Simulation summary

With PET-MAD-S 1.6 (machine-learned potential), we obtain for ordered Mg₀.₅Cd₀.₅Pb₂SSe₂ (Cm) a transverse wave speed cT in a polycrystalline solid of 1.478 km s⁻¹ and a Debye temperature derived from elastic moduli of 161.1 K.

Calculations on PtAu₅ (Cmmm) (-3.6% biaxial strain in the (100) plane) with r2SCAN yield an average volume per atom of 16.8 Å^3/atom.

Calculations on ordered Si₀.₅Sn₀.₅ (P6̄m2) (-1% biaxial strain in the (0001) plane) with HSE06 yield a calculated lowest direct band-gap energy E_dir of 0.862 eV.

Calculations on TiCuZnGe (Pmmm) with PET-OMAD-S (machine-learned potential) yield a lowest q = 0 optical phonon frequency ν_opt (minus sign if imaginary) of 119.7 cm^-1.

With r2SCAN, we obtain for Cu2Sb (P63/mmc) a D(E) averaged from about 0.2 eV below to about 0.2 eV above EF of 0.337 states/eV per atom, a direction-averaged Drude plasma frequency of 7.597 eV, a Drude plasma frequency for light polarized in the basal plane of 7.515 eV, a free-carrier plasma energy in the c direction of 7.757 eV, a product of resistivity and electron mean free path, averaged over directions of 9.091 10⁻¹⁶ Ω m² and a ρλ figure of merit for basal-plane transport of 9.256 10⁻¹⁶ Ω m².

Calculations on HfZr₂PbO₈ (I4̄2m) with mTASK yield a calculated band-gap energy of 3.21 eV.

With WC, we obtain for AuGaSn (F4̄3m) a D(E) averaged from about 0.2 eV below to about 0.2 eV above EF of 0.353 states/eV per atom and an average vF of 10.70 10⁵ m/s.

With r2SCAN, we obtain for ordered In₀.₇₅Ga₀.₂₅P₀.₂₅Sb₀.₇₅ (Pm) a cell length a of 7.688 angstrom, a b-axis lattice constant of 4.450 angstrom, a cell length c of 7.729 angstrom, a density ρ of 5.401 g/cm3, an average nearest-neighbor distance ⟨dNN⟩ of 2.633 angstrom and a conventional unit-cell parameter β of 109.6 °.

With PBEsol+D3(BJ)-ATM, we obtain for L10 VPt (remark: without LO-TO splitting) a maximum zone-center phonon frequency (no LO-TO splitting) of 245 cm^-1.

Calculations on ordered Na₀.₅Li₁.₅BeTe₁.₅S₀.₅ (Cm) with HSE06 yield a calculated band-gap energy of 3.22 eV.

Calculations on In₂Mg (C2/m) with SG4 yield an average volume per atom of 23.5 Å^3/atom.

Calculations on Ir₃Si (I4/mcm) with LDA yield a D(E) averaged from about 0.2 eV below to about 0.2 eV above EF of 0.549 states/eV per atom.